B$_{5}$As$_{3}$Sb$_{2}$ (C2) | LDA | calculated largest energy gap near the Fermi level: 1.044 eV | calculated electronic gap between occupied and empty levels: 1.044 eV
WRh (P4/mmm) | PBEsol | density of states within about 0.2 eV of the Fermi energy: 0.492 states/eV per atom | Fermi velocity averaged over the Fermi surface: 7.237 10⁵ m/s